Simulation summary

## S4SiSrZn in P3_1
r2SCAN+rVV10, for one domain at 0 K results
magnitude of d33 along [001]: 1.0 pC/N